First-principles data

With PBE, we obtain for Ta$_{3}$NbO$_{10}$ (tantalum niobium oxide) in Pm ((001)-plane biaxial strain: +3.6%, cell clamped out of plane) (remark: doubtful) a CBM effective mass of 1.17 m_e.
With LAK, we obtain for SnGeSi2O8 in Cmm2 (-1% biaxial strain in the (001) plane) a CBM effective mass of 0.34 m_e.
With r2SCAN, we obtain for Pb2ZrTiO6 in Pmm2 (remark: doubtful) a CBM effective mass of 1.16 m_e.
With r2SCAN, we obtain for GaAlAs$_{2}$ (gallium aluminum arsenide) in Cm a CBM effective mass of 0.13 m_e.
With WC, we obtain for In$_{2}$GaAlO$_{6}$ (indium gallium aluminum oxide) in P$\bar{6}$m2 a CBM effective mass of 0.23 m_e.
Calculations on Sc$_{4}$GaN$_{5}$ (scandium gallium nitride) in Immm with r2SCAN+rVV10 yield a CBM effective mass of 0.32 m_e.
With WC, we obtain for Cs$_{2}$FeGaS$_{4}$ (cesium iron gallium sulfide) in C2 ((001) plane strained biaxially by -1.5%) (remark: doubtful) a CBM effective mass of 3.58 m_e.
Calculations on Pb$_{2}$ZrGeN$_{4}$ in Cm with GLLB-SC yield a CBM effective mass of 0.58 m_e.
Calculations on Sn3GeO4 in Cm with LDA yield a CBM effective mass of 0.32 m_e.
With PBE, we obtain for marcasite-type FeP2 in Pnnm a CBM effective mass of 1.24 m_e.
With PBE, we obtain for GaAlN$_{2}$ (gallium aluminum nitride) in P3m1 ((0001) plane strained biaxially by +3%) a CBM effective mass of 0.24 m_e.
With AM05, we obtain for Cu3In2AlO6 in C2/m (at 3 GPa) a CBM effective mass of 0.48 m_e.
Calculations on LaLuTaNbO$_{8}$ in P2 ((010) plane strained biaxially by +2%) with AM05 yield a CBM effective mass of 2.51 m_e.
With rev-vdW-DF2, we obtain for AlB$_{3}$N$_{3}$P in P$\bar{6}$m2 a CBM effective mass of 0.32 m_e.
With PBEsol, we obtain for CdZn$_{2}$S$_{2}$Te in Imm2 (using the MgZn$_{2}$S$_{2}$Te cell parameters) a CBM effective mass of 0.10 m_e.
Calculations on W$_{4}$S$_{5}$Se$_{3}$ in P3m1 ((0001)-plane biaxial strain: -3%, cell clamped out of plane) with GFN1-xTB (tight binding) yield a CBM effective mass of 0.60 m_e.
Calculations on alpha-sodium aluminum dioxide ((0001) plane strained biaxially by -2.4%) with PBE+D3 yield a CBM effective mass of 0.40 m_e.
Calculations on MgZn$_{4}$O$_{5}$ (magnesium zinc oxide) in P6$_{3}$mc with mBJ yield a CBM effective mass of 0.37 m_e.
With r2SCAN+D4, we obtain for In$_{3}$GaSe$_{3}$S in P3m1 a CBM effective mass of 0.12 m_e.
Calculations on MgInAlO$_{4}$ (magnesium indium aluminum oxide) in Imma (+2% uniaxial strain parallel to [001]) with PBEsol yield a CBM effective mass of 0.30 m_e.
With PBE+D3, we obtain for Cs$_{2}$BiSbO$_{4}$ in C2 (ordered C2 structure with 33% unlike-atom pairs) a CBM effective mass of 0.92 m_e.
Calculations on a two-dimensional (2D) nanosheet of tungsten(IV) selenide with PBE yield a CBM effective mass of 0.33 m_e.
Calculations on Ti$_{2}$SnO$_{6}$ (titanium tin oxide) in C2 ((001) plane strained biaxially by +1%) with r2SCAN yield a CBM effective mass of 1.89 m_e.
With PBEsol, we obtain for K$_{3}$InCl$_{6}$ (potassium indium chloride) in Fm$\bar{3}$m (under 3 GPa pressure) a CBM effective mass of 0.45 m_e.